Simulation summary

Ti4V (I4/m, #87)
functional: PBEsol
atomic volume: 15.8 Å^3/atom

Ge3N4 (P31c), +1.2% uniaxial strain along [11-20]
functional: r²SCAN
calculated lowest direct band-gap energy E_dir: 2.712 eV

MgHgTe2 (Pmn21)
functional: HISS
calculated band gap: 1.58 eV

RbSnH (Ama2, #40)
functional: PBEsol
lowest q = 0 optical phonon frequency ν_opt (minus sign if imaginary): 39.84 1/cm

V2Mn3Al (Cmmm, #65), +1.6% uniaxial strain along [100]
functional: PBEsol
remark: doubtful
atomic volume: 11.8 Å^3/atom

PbSn (R-3m), -3% uniaxial strain along [1-100], other dimensions held
functional: r²SCAN
remark: without LO-TO splitting
highest Γ-point phonon frequency: 167 1/cm

PdAgC2 (P6_3/mmc, #194)
functional: MACE-MPA-0 (machine-learned potential)
remark: doubtful: it relaxed to a cell whose proportions differ from the given one's by over 8%
atomic volume: 13.7 Å^3/atom

InMnVH6 (P312, #149)
functional: LDA+U
net magnetization: 0.11 μB/atom

LaSeO3F (P-1, #2)
functional: SevenNet-0 (machine-learned potential)
remark: without LO-TO splitting
highest Γ-point phonon frequency: 791 1/cm

Al4Ga (I4/m), on the lattice of Al4Si
functional: r²SCAN
lowest q = 0 optical phonon frequency ν_opt (minus sign if imaginary): 162.1 1/cm

Fe2RuCo3Ga6 (C2/m, #12)
functional: r²SCAN
remark: doubtful
atomic volume: 12.4 Å^3/atom

LaPd2 (Fd-3m, #227)
functional: HSE06
calculated band gap: 0.00 eV

Li3SbS4 (P-43m, #215), -0.5% biaxial strain in the (001) plane
functional: MACE-MPA-0 (machine-learned potential)
elastic strain energy: 0.147 meV per atom
avg. in-plane stress (+ = tension): -0.213 GPa

YCuAg (C2/m)
functional: PBEsol
average DOS within approximately ±0.2 eV of the Fermi level: 0.507 states/eV per atom
Drude plasma energy ħω_p averaged over directions: 4.208 eV
direction-averaged resistivity scaling figure of merit (ρ0λ): 15.09 10⁻¹⁶ Ω m²

Cd3SSe2 (Cc, #9)
functional: M06-SX
calculated band gap: 1.76 eV

rhombohedral BaBiO3 (R-3, #148)
functional: PET-OMat-S (machine-learned potential)
lowest q = 0 optical phonon frequency ν_opt (minus sign if imaginary): 10.45 1/cm

Ga2Te3 (I41md)
functional: PBEsol
lowest q = 0 optical phonon frequency ν_opt (minus sign if imaginary): 26.77 1/cm

CaLaPdCu (Amm2, #38)
functional: r²SCAN
remark: without LO-TO splitting
highest Γ-point phonon frequency: 179 1/cm

Pd2InCu3 (P4/mmm, #123)
functional: r²SCAN
ρ_calc: 10.08 g/cm3
average nearest-neighbor distance: 2.629 Å
unit cell dimension a: 3.198 Å
c lattice constant: 8.351 Å
avg. NN distance at the In site (14 neighbors): 2.875 Å

Na2SiP2 (Ibam, #72)
functional: LDA
conduction-band effective mass: 0.61 m₀

AgPdIn2Bi2 (F222, #22)
functional: PET-OMat-S (machine-learned potential)
formation energy per atom: -0.11 eV atom⁻¹

CdInGaSe2Te2 (C2, #5), -2.4% uniaxial strain along [001]
functional: r²SCAN
low-frequency dielectric constant: 10.8

NbTaRuC (P-6m2, #187)
functional: r²SCAN
ρ_calc: 11.66 g/cm3
average nearest-neighbor distance: 2.322 Å
unit cell dimension a: 3.064 Å
c lattice constant: 13.56 Å
avg. NN distance at the Ta site (3 neighbors): 2.172 Å

AgBO2 (I-42d, #122)
functional: r2SCANh
remark: doubtful: it includes the strain energy of another functional's geometry
relative total energy (C2/m phase taken as zero): 45.98 meV per atom

V3Pd2 (I4/mmm, #139)
functional: r²SCAN
formation energy per atom: -0.23 eV atom⁻¹

B6AlP5As2 (R3m, #160)
functional: PBEsol
bulk modulus B0: 138 GPa

ordered Sn0.5Ge0.5S0.25Se0.75 (Pm, #6)
functional: r2SCANh+SOC
calculated band gap: 1.20 eV

Ba2Ca4P2SbAs (I4mm)
functional: M06-SX
calculated band gap: 2.25 eV

Pd5Au2Cu (I4/mmm, #139)
functional: BEEF-vdW
atomic volume: 16.1 Å^3/atom

K2AgNbO4 (I-4)
functional: PBEsol
shear modulus (VRH average): 8.83 GPa
Hill Young's modulus EH: 24.80 GPa
elastic stiffness coefficient c11: 64.46 GPa
elastic stiffness coefficient c12: 39.00 GPa
elastic stiffness coefficient c13: 41.21 GPa

ordered Cd0.2Zn0.8Se (R3m, #160), -0.75% biaxial strain in the (0001) plane
functional: Stillinger-Weber (force field)
elastic strain energy: 1.037 meV per atom
avg. in-plane stress (+ = tension): -0.926 GPa

NaAgHgGeSSe3 (P1, #1)
functional: PBEsol
remark: doubtful
hole eff. mass (directional harmonic avg.): 1.003 m₀